Computed values

crystal & case & method & height of Cl above the clean surface's top atoms [Å] & distance from Cl to the nearest Si [Å] & Bader charge of Cl [e] \\
\hline
atomic chlorine adsorbed on the silicon-terminated (011) surface of IrSi & lattice parameters ordered b < a < c, 1.3 atoms nm⁻² Cl, most stable position & rev-vdW-DF2 & 2.24 & 2.08 & -0.71 \\